| formula | symmetry | system | theory | remark | result |
|---|---|---|---|---|---|
| m-HfO2 | - | Si_Hf–La_Hf pair, charge -1, C1 symmetry, atom: the defect's Si, with 4 O as neighbours | DFT (r2SCAN) | the structure may be metastable in r2SCAN | Einstein wavenumber ν̃_E in the stiffest direction with the remaining atoms held fixed 623 cm^-1; Einstein wavenumber along the intermediate principal axis (all other atoms fixed) 606 cm^-1; ν̃_E (softest axis, all other atoms fixed) 556 cm^-1 |
| zincblende GaAs | F-43m | Va_As–N_As pair, charge +3, Cs symmetry, atom: the defect's N, with 4 Ga as neighbours | DFT (r2SCAN) | - | Einstein wavenumber ν̃_E in the stiffest direction with the remaining atoms held fixed 514 cm^-1; Einstein wavenumber along the intermediate principal axis (all other atoms fixed) 437 cm^-1; ν̃_E (softest axis, all other atoms fixed) 394 cm^-1 |
| wurtzite AlN | - | Hf_Al–B_Al pair, charge -1, C1 symmetry, atom: the defect's B, with 3 N, 1 Al and 1 Hf as neighbours | RPBE at r2SCAN's lattice | the ground state's spin is unsure | Einstein wavenumber ν̃_E in the stiffest direction with the remaining atoms held fixed 694 cm^-1 |
| wurtzite GaN | P63mc | Be_Ga–B_Ga pair, charge 0, Cs symmetry, atom: the defect's Be, with 3 N as neighbours | DFT (r2SCAN) | - | Einstein wavenumber ν̃_E in the stiffest direction with the remaining atoms held fixed 681 cm^-1; Einstein wavenumber along the intermediate principal axis (all other atoms fixed) 662 cm^-1; ν̃_E (softest axis, all other atoms fixed) 476 cm^-1 |
| HfZrO4 | Pc | Va_O–Si_Hf pair, polar orthorhombic phase, Hf and Zr in alternate (001) planes, charge 0, at a 3-fold site of O, C1 symmetry, atom: the defect's Si, with 3 O and 1 Hf as neighbours | DFT (r2SCAN) | the structure may be metastable in r2SCAN | Einstein wavenumber ν̃_E in the stiffest direction with the remaining atoms held fixed 512 cm^-1; Einstein wavenumber along the intermediate principal axis (all other atoms fixed) 488 cm^-1; ν̃_E (softest axis, all other atoms fixed) 336 cm^-1 |
| 4H-SiC | P63mc | interstitial C next to interstitial F, 4H polytype, charge -2, Cs symmetry, atom: the defect's C, with 1 C and 3 Si as neighbours | DFT (r2SCAN) | further local modes may be missing | Einstein wavenumber ν̃_E in the stiffest direction with the remaining atoms held fixed 1031 cm^-1; Einstein wavenumber along the intermediate principal axis (all other atoms fixed) 724 cm^-1; ν̃_E (softest axis, all other atoms fixed) 575 cm^-1 |
| C | Fd-3m | Ge on C's site next to O on C's site, charge 0, Cs symmetry, atom: the defect's O, with 2 C and 1 Ge as neighbours | HSE06 at r2SCAN's lattice | - | Einstein wavenumber ν̃_E in the stiffest direction with the remaining atoms held fixed 905 cm^-1 |
| α-Al2O3 | R-3c | S on O's site, charge 0, C2 symmetry, atom: the defect's S, with 4 Al as neighbours | PBEsol at r2SCAN's lattice | - | Einstein wavenumber ν̃_E in the stiffest direction with the remaining atoms held fixed 579 cm^-1 |
| beta-Ga2O3 | - | O_i–Si_Ga pair, charge -1, at a 4-fold site of Ga, C1 symmetry, atom: the defect's O, with 1 Si, 2 Ga and 3 O as neighbours | DFT (r2SCAN) | the structure may be metastable in r2SCAN | Einstein wavenumber ν̃_E in the stiffest direction with the remaining atoms held fixed 730 cm^-1; Einstein wavenumber along the intermediate principal axis (all other atoms fixed) 583 cm^-1; ν̃_E (softest axis, all other atoms fixed) 511 cm^-1 |
| diamond cubic Si | Fd-3m | Pt on Si's site next to interstitial Li, charge +1, C3v symmetry, atom: the defect's Li, with 9 Si and 1 Pt as neighbours | HSE06 at r2SCAN's lattice | the ground state's spin is unsure | ω_E (stiffest axis, all other atoms clamped, 64-site cell, 1 k-point) 426 cm^-1 |
| zircon-type ZrSiO4 | - | P_Si–N_O pair, charge +1, Cs symmetry, atom: the defect's N, with 1 P, 2 Zr and 4 O as neighbours | DFT (r2SCAN) | - | Einstein wavenumber ν̃_E in the stiffest direction with the remaining atoms held fixed 912 cm^-1; Einstein wavenumber along the intermediate principal axis (all other atoms fixed) 465 cm^-1; ν̃_E (softest axis, all other atoms fixed) 363 cm^-1 |
| CuAu-type InGaAs2 | - | Va_In–Si_Ga pair, In and Ga in alternate (001) planes (the real alloy is mostly random), charge 0, C1 symmetry, atom: the defect's Si, with 4 As as neighbours | DFT (r2SCAN) | a nearby empty level may soften the modes too much | Einstein wavenumber ν̃_E in the stiffest direction with the remaining atoms held fixed 326 cm^-1; Einstein wavenumber along the intermediate principal axis (all other atoms fixed) 313 cm^-1; ν̃_E (softest axis, all other atoms fixed) 306 cm^-1 |
| 2H-WSe2 | - | N_Se–N_Se pair, 2H polytype, at the measured lattice, charge 0, Cs symmetry, atom: the other of the defect's two N, with 3 W as neighbours | DFT (r2SCAN) | - | Einstein wavenumber ν̃_E in the stiffest direction with the remaining atoms held fixed 589 cm^-1; Einstein wavenumber along the intermediate principal axis (all other atoms fixed) 570 cm^-1; ν̃_E (softest axis, all other atoms fixed) 535 cm^-1 |
| c-BN | - | S_N–C_N pair, charge 0, Cs symmetry, atom: the defect's C, with 4 B as neighbours | RPBE at r2SCAN's lattice | - | Einstein wavenumber ν̃_E in the stiffest direction with the remaining atoms held fixed 1024 cm^-1 |
| rutile GeO2 | - | Si_Ge–Al_Ge pair, charge -1, C2v symmetry, atom: the defect's Si, with 6 O as neighbours | HSE06 at r2SCAN's lattice | - | Einstein wavenumber ν̃_E in the stiffest direction with the remaining atoms held fixed 572 cm^-1 |
| HfSiO4 | I41/amd | F on O's site next to Y on Hf's site, charge 0, Cs symmetry, atom: the defect's F, with 1 Si, 1 Y and 1 Hf as neighbours | DFT (r2SCAN) | - | Einstein wavenumber ν̃_E in the stiffest direction with the remaining atoms held fixed 651 cm^-1; Einstein wavenumber along the intermediate principal axis (all other atoms fixed) 296 cm^-1; ν̃_E (softest axis, all other atoms fixed) 212 cm^-1 |